Compound; System; Theory; Remark; Result
w-AlN; Pd-for-Al substitution (Pd_Al), overall spin moment 1 μB when the defect charge is +2, 2 μB when it is +1; DD-r2SCAN; such values missed their lab check; "Franck–Condon relaxation energy in charge state +2 after a vertical transition from charge state +1 0.57 eV; Huang–Rhys S of the final charge state +2 after a vertical transition at the geometry of charge state +1 8.1; effective phonon energy ħΩ in charge state +2, along the +2/+1 configuration coordinate 58 meV; Franck–Condon relaxation energy in charge state +1 after a vertical transition from charge state +2 0.64 eV; Huang–Rhys S of the final charge state +1 after a vertical transition at the geometry of charge state +2 8.9; effective phonon energy ħΩ in charge state +1, along the +2/+1 configuration coordinate 61 meV"
a shorted capacitor of polar (Pca21) ZrO2 (001) between Mo(110) electrodes; 8 cation planes thick, bcc Mo strained to fit the film, abrupt single-domain model, polarization counted from cubic fluorite, with 1 O added for each outermost cation at its top interface, polarized away from the top interface; PBEsol on r2SCAN+rVV10 geometries; the same calculation in HSE06 missed its lab check; "electron injection barrier at the electrode from which the polarization points away 1.38 eV; electron Schottky barrier height with polarization pointing toward the interface 1.16 eV; hole injection barrier at the electrode from which the polarization points away 2.46 eV; hole barrier Φ_h at the interface with positive bound polarization charge 2.69 eV"
oxygen ingress at the (110) face of tungsten; θ_O = 10.5 nm⁻² (6 atoms/cell), least-bound adatom, IS: lowest on-surface minimum, FS: lowest subsurface minimum at depth ≤ 2.15 Å, rest of the adlayer still adsorbed; RPBE on rescaled rev-vdW-DF2 geometries; "not checked against measurements; the saddle leads to a state with another adatom moved"; energy barrier for the entire pathway, neglecting zero-point vibrational energy 3.82 eV
monoclinic HfO2; F-Nb pair (F_O–Nb_Hf), charge -1, spin 1/2, on the O site with 3 Hf at a mean 2.08 Å, about C1 symmetry, nucleus: Hf with 7 O at 2.08 to 2.25 Å, 3.21 Å from the atom with the most spin; DD-PBE0 on HSE06 geometries; "hardly checked against measurements for such a metal; this charge is never the stable one; the isotropic part lacks core polarization"; "¹⁷⁷Hf isotropic hyperfine parameter a_iso 5.89 MHz; ¹⁷⁷Hf dipolar HFC A_dip (A∥ = A_iso + 2A_dip) -2.27 MHz"